Simulation summary

With r2SCAN+rVV10, we obtain for a free-standing (011) film of 4 cation layers cut from polar orthorhombic (Pca21) HfO2 (polar axis c, with 1 × (OH⁻ added on the positive face and H⁺ added on the negative face) per 37 Å² cell) (remark: not checked against measurements; sensitive to the arrangement of H) a vacuum level at the polarization's positive face minus that at its negative face of 1.16 eV and a change in ionisation energy from the bare film (from the bulk band edge, mean of both faces) of 0.15 eV.

Calculations on a polar o-phase (Pca21) Hf0.5Zr0.5O2 (011) film with 8 layers of metal ions and vacuum on both sides (polar axis c, Hf and Zr in alternate planes, with 2 × (OH⁻ added on the positive face and H⁺ added on the negative face) per 37 Å² cell) with PBEsol on r2SCAN+rVV10 geometries (remark: not checked against measurements; sensitive to the arrangement of H) yield a vacuum level at the polarization's positive face minus that at its negative face of 0.80 eV.